{"formula": "SiC", "sg": "F4̄3m", "case": "substitutional Ga on the Si site at the C core of the Lomer edge dislocation, Burgers vector 1/2⟨110⟩, line along ⟨110⟩, glide plane (001), core structure: 5/7 ring, one defect per 12.3 Å of line", "xc": "r2SCAN", "remark": "this method missed its lab check in Si; the crystal between the cell's cores is strongly sheared", "binding energy to the dislocation (positive = attractive) at a Fermi level 0.34 eV above the VBM [eV]": 1.31, "binding energy to the dislocation (positive = attractive) at a Fermi level 1.66 eV above the VBM [eV]": 1.31}